Q: What does collision theory for hard spheres 5 Å across give for the gas-phase abstraction RhH(PF3)4 + CH3 → Rh(PF3)4 + CH4 (remark: not checked against measurements; no saddle was found, and the real rate may be far lower)?
A: The upper bound on log10 k_HPL at 100 °C (k in cm³/molecule/s) is -9.2, the upper bound on log10 k_HPL at 200 °C (k in cm³/molecule/s) is -9.2, the upper bound on log10 k_HPL at 300 °C (k in cm³/molecule/s) is -9.1 and the upper bound on log10 k_HPL at 400 °C (k in cm³/molecule/s) is -9.1.

Task: estimate the collision-limit rate theory on CCSD(T)//ωB97X-D3(BJ) result for the protonolysis reaction GaF3 + (CH3)2NNH2 → Ga(CH3N(CH3)NH)F2 + HF in the gas phase (remark: the same calculation in ωB97M-V missed its lab check on rates; no saddle was found, and the real rate may be far lower; the pair may be trapped as a complex).
Answer: upper bound on log10 k_HPL at 100 °C (k in cm³/molecule/s) -13.1, upper bound on log10 k_HPL at 200 °C (k in cm³/molecule/s) -12.5, upper bound on log10 k_HPL at 300 °C (k in cm³/molecule/s) -12.1 and upper bound on log10 k_HPL at 400 °C (k in cm³/molecule/s) -11.9